CH2CH adsorbed on Si-terminated IrSi(011) (axes b < a < c)
functional: rev-vdW-DF2
q_Bader(ads): -1.28 e
work function shift on adsorption at 1 adsorbate per 1.57 nm²: -0.14 eV
highest harmonic wavenumber of the adsorbate: 3006 cm^-1

cyclo[CH(SiCl)CHCHCHCH] adsorbed on Si-terminated C49-TiSi2(021) (axes a < c < b)
functional: rev-vdW-DF2
q_Bader(ads): -1.05 e
work function shift on adsorption at 1 adsorbate per 1.36 nm²: -0.29 eV
highest harmonic wavenumber of the adsorbate: 3115 cm^-1

Hf(NEtMe)4 adsorbed on 4H-SiC(0001), with one OH on each top Si atom, coverage 0.56 per nm², intact
functional: r2SCAN+rVV10
remark: an idealized termination
total Bader charge summed over the adsorbate atoms, net of nuclear charge: 0.04 e
adsorbate-induced shift of the vacuum level: -0.10 eV

Ni(NO) on the mixed aluminum/nickel-terminated NiAl (110) surface
functional: rev-vdW-DF2
q_Bader(ads): -0.29 e
work function shift on adsorption at 1 adsorbate per 0.94 nm²: -0.04 eV
highest harmonic wavenumber of the adsorbate: 1813 cm^-1

O3 on acac-precovered Rh(111) (1.3 acac/nm²), 1.57 nm² cell, acac: acetylacetonate
functional: rev-vdW-DF2
remark: an adsorbed state may be short-lived; only a state on top of the layer, and a chemisorbed one may have been missed; it may split as it lands
q_Bader(ads): -0.35 e
adsorption-induced work function change: 0.75 eV
highest harmonic wavenumber of the adsorbate: 1065 cm^-1

CHC(C)CH(ads) on Mo(111)
functional: rev-vdW-DF2
q_Bader(ads): -2.28 e
work function shift on adsorption at 1 adsorbate per 1.2 nm²: -0.10 eV
highest harmonic wavenumber of the adsorbate: 2982 cm^-1

adsorbed CH3NH on Ni–Si-terminated NiSi(010) (lattice constants ordered b < a < c)
functional: rev-vdW-DF2
q_Bader(ads): -0.75 e
work function shift on adsorption at 1 adsorbate per 1.16 nm²: -0.62 eV
highest harmonic wavenumber of the adsorbate: 3235 cm^-1

Sc(cyclo[C(CH2)CHCHCHCH]) adsorbed on Sc/Si-terminated ScSi(010) (axes c < a < b)
functional: rev-vdW-DF2
remark: the program warned about an electronic state
q_Bader(ads): -0.12 e
work function shift on adsorption at 1 adsorbate per 1.16 nm²: 0.30 eV
highest harmonic wavenumber of the adsorbate: 3135 cm^-1

MeOH adsorbed on Si(111), with one H on each top Si atom, coverage 0.87 per nm², intact
functional: r2SCAN+rVV10
total Bader charge summed over the adsorbate atoms, net of nuclear charge: -0.02 e
adsorbate-induced shift of the vacuum level: -0.06 eV

Ru(CH2CHCH2)(cod) adsorbed on Ru(0001), cod: 1,5-cyclooctadiene
functional: rev-vdW-DF2
q_Bader(ads): -0.38 e
work function shift on adsorption at 1 adsorbate per 1.59 nm²: -1.04 eV
highest harmonic wavenumber of the adsorbate: 3020 cm^-1

BO adsorbed on Si-terminated tetragonal MoSi2(112)
functional: rev-vdW-DF2
q_Bader(ads): -1.25 e
work function shift on adsorption at 1 adsorbate per 1.24 nm²: 0.12 eV
highest harmonic wavenumber of the adsorbate: 1235 cm^-1

SiH3SiH2 adsorbed on Si-terminated NiSi2(111)
functional: rev-vdW-DF2
q_Bader(ads): 0.08 e
work function shift on adsorption at 1 adsorbate per 1.15 nm²: -0.08 eV
highest harmonic wavenumber of the adsorbate: 2150 cm^-1

NiCp2 adsorbed on amorphous HfO2 with 6.7 OH per nm², coverage 0.84 per nm², intact
functional: r2SCAN+rVV10
remark: one small patch, and a learned potential made the glass
total Bader charge summed over the adsorbate atoms, net of nuclear charge: 0.00 e
adsorbate-induced shift of the vacuum level: -0.04 eV
size of the Hirshfeld-partitioned spin moment on the adsorbed species: 1.98 μ_B

atomic H adsorbed on hydroxylated monoclinic ZrO2(-111) (bridging OH: 4.5 nm⁻²), coverage 0.75 per nm²
functional: r2SCAN+rVV10
remark: a bond of the surface opens
total Bader charge summed over the adsorbate atoms, net of nuclear charge: 0.61 e
adsorbate-induced shift of the vacuum level: 0.03 eV
size of the Hirshfeld-partitioned spin moment on the adsorbed species: 0.02 μ_B

SiH2(NMe2)2 adsorbed on β-Si3N4(0001) with 6.0 NH2 and 6.0 NH per nm², coverage 0.67 per nm², intact
functional: r2SCAN+rVV10
total Bader charge summed over the adsorbate atoms, net of nuclear charge: -0.02 e
adsorbate-induced shift of the vacuum level: 0.34 eV

CHCHCHC surface species on an Al3Ti(110) slab with aluminum termination
functional: rev-vdW-DF2
q_Bader(ads): -2.87 e
work function shift on adsorption at 1 adsorbate per 1.4 nm²: -0.12 eV
highest harmonic wavenumber of the adsorbate: 3022 cm^-1

CCHCHCC adsorbed on Al/Ir-terminated IrAl(110)
functional: rev-vdW-DF2
q_Bader(ads): -1.60 e
work function shift on adsorption at 1 adsorbate per 1.02 nm²: -0.53 eV
highest harmonic wavenumber of the adsorbate: 3087 cm^-1

nitrogen atom adsorbed on the clean (110) facet of RuAl, coverage 1.00 per nm²
functional: r2SCAN+rVV10
total Bader charge summed over the adsorbate atoms, net of nuclear charge: -1.16 e
work function change upon adsorption: 0.12 eV
size of the Hirshfeld-partitioned spin moment on the adsorbed species: 0.00 μ_B

SiMe2Cl2 adsorbed on amorphous SiO2 with 4.1 OH per nm², coverage 0.69 per nm², intact
functional: r2SCAN+rVV10
remark: one small patch, and a learned potential made the glass; the surface is metastable, as it has a lower form
total Bader charge summed over the adsorbate atoms, net of nuclear charge: 0.03 e
adsorbate-induced shift of the vacuum level: -0.05 eV

carbon adatom on the (111) face of Al3Sc with both aluminum and scandium in the terminating layer
functional: rev-vdW-DF2
remark: an adsorbed atom has sunk below the surface
q_Bader(ads): -3.00 e
work function shift on adsorption at 1 adsorbate per 1.16 nm²: -0.04 eV
highest harmonic wavenumber of the adsorbate: 581 cm^-1

AlMe2Cl adsorbed on bare GaN(10-10), coverage 1.01 per nm², intact
functional: r2SCAN+rVV10
remark: at best metastable, as a reacted form is lower in r2SCAN+rVV10
total Bader charge summed over the adsorbate atoms, net of nuclear charge: 0.11 e
adsorbate-induced shift of the vacuum level: 0.34 eV

W(C2H4)Cl4 adsorbed on W(110)
functional: rev-vdW-DF2
remark: some starts fell apart, so it may be short-lived
q_Bader(ads): -1.96 e
work function shift on adsorption at 1 adsorbate per 1.14 nm²: 0.30 eV
highest harmonic wavenumber of the adsorbate: 2990 cm^-1

Si2H6 on Ir(111) with 7.8 preadsorbed F atoms per nm², 1.03 nm² cell
functional: rev-vdW-DF2
remark: an adsorbed state may be short-lived; only a state on top of the layer, and a chemisorbed one may have been missed; it may split as it lands
q_Bader(ads): 0.21 e
adsorption-induced work function change: -0.58 eV
highest harmonic wavenumber of the adsorbate: 2190 cm^-1

Pt(CH3C(O)CHC(CH2)O)* on Pt(111)
functional: rev-vdW-DF2
q_Bader(ads): 0.13 e
work function shift on adsorption at 1 adsorbate per 1.29 nm²: -0.90 eV
highest harmonic wavenumber of the adsorbate: 3070 cm^-1